Crystal  Case  Method  Remark  Adsorption energy penalty vs. the clean surface (positive = weaker binding) [eV]
chd adsorbed on Ru(0001) precovered with 1.9 chd per nm²  1.59 nm² cell, chd: 1,3-cyclohexadiene  rev-vdW-DF2  this method missed its lab check on clean surfaces; the clean surface's cell may differ in width  0.49
Rh(CH2CHCH2)3 on Rh(211) with 11.2 preadsorbed H atoms per nm²  slab cell with a surface area of 1.78 nm²  optB88-vdW//rev-vdW-DF2  the same calculation in rev-vdW-DF2 missed its lab check on clean surfaces; an adsorbed state may be short-lived; it may split as it lands  1.94
HCO adsorbed on Mo(321) precovered with 1.2 C6H6 per nm²  1.67 nm² cell  rev-vdW-DF2  this method missed its lab check on clean surfaces; the clean surface's cell may differ in width  0.00